DFT results

r2SCAN-D4/SMD//B3LYP-D4 with 12 explicit outer waters predicts that the aqueous complexation of [Zn(H2O)6]²⁺ by C6H5O7³⁻ yielding [Zn(C6H5O7)(H2O)3]⁻ plus 3 H2O (ligand, in any protonation state: citrate) (remark: the same calculation in ωB97M-V/SMD missed its lab check; the method's mean absolute error on like measurements is 1.9 log units) has a log stability constant (log₁₀ K) at 25 °C of 12.9.

ωB97M-V/SMD//B3LYP-D4 with 12 explicit outer waters predicts that [Cu(CH2N5)(H2O)](aq) + CH2N5⁻(aq) ⇌ [Cu(CH2N5)2]⁻(aq) + H2O (ligand, in any protonation state: 5-aminotetrazolate) (remark: this method missed its lab check; the method's mean absolute error on like measurements is 1.8 log units) has a log stability constant (log₁₀ K) at 25 °C of 7.0 and a standard-state reaction Gibbs free energy (25 °C) of -40.1 kJ mol⁻¹.

r2SCAN-D4/SMD//B3LYP-D4 with 12 explicit outer waters predicts that inner-sphere complex formation in water ([Ga(H2O)6]³⁺ + I⁻ ⇌ [GaI(H2O)5]²⁺ + H2O) (remark: the same calculation in ωB97M-V/SMD missed its lab check; the method's mean absolute error on like measurements is 1.9 log units) has a log stability constant (log₁₀ K) at 25 °C of -6.5.

ωB97M-V/SMD//B3LYP-D4 with 12 explicit outer waters predicts that [Ru(H2O)6]³⁺ + C5H5N ⇌ [Ru(C5H5N)(H2O)5]³⁺ + H2O in water (ligand, in any protonation state: pyridine) (remark: this method missed its lab check; the method's mean absolute error on like measurements is 1.8 log units) has a log stability constant (log₁₀ K) at 25 °C of 8.9 and a standard-state reaction Gibbs free energy (25 °C) of -51.0 kJ mol⁻¹.

ωB97M-V/SMD//B3LYP-D4 with no outer waters gives the aqueous ligand exchange [Ga(H2O)6]³⁺ + C4H2O4²⁻ → [Ga(C4H2O4)(H2O)4]⁺ + 2 H2O (ligand, in any protonation state: maleate) (remark: this method missed its lab check; the method's mean absolute error on like measurements is 8.1 log units) a log stability constant (log₁₀ K) at 25 °C of 21.5 and a standard-state reaction Gibbs free energy (25 °C) of -122.6 kJ mol⁻¹.

r2SCAN-D4/SMD//B3LYP-D4 with no outer waters gives the aqueous equilibrium [TeCl5]⁻ + Cl⁻ ⇌ [TeCl6]²⁻ (remark: the same calculation in ωB97M-V/SMD missed its lab check; the method's mean absolute error on like measurements is 8.8 log units) a log stability constant (log₁₀ K) at 25 °C of 8.3.

r2SCAN-D4/SMD//B3LYP-D4 with no outer waters gives the reaction [Zn(C2H4NO2)(H2O)4]⁺ + C2H4NO2⁻ ⇌ [Zn(C2H4NO2)2(H2O)2] + 2 H2O in aqueous solution (ligand, in any protonation state: glycinate) (remark: the same calculation in ωB97M-V/SMD missed its lab check; the method's mean absolute error on like measurements is 8.8 log units) a log stability constant (log₁₀ K) at 25 °C of 11.0.

r2SCAN-D4/SMD//B3LYP-D4 with no outer waters predicts that F⁻ coordination to aqueous [RuF5(H2O)]⁻ that releases H2O and forms [RuF6]²⁻ (remark: the same calculation in ωB97M-V/SMD missed its lab check; the method's mean absolute error on like measurements is 8.8 log units) has a log stability constant (log₁₀ K) at 25 °C of 14.3.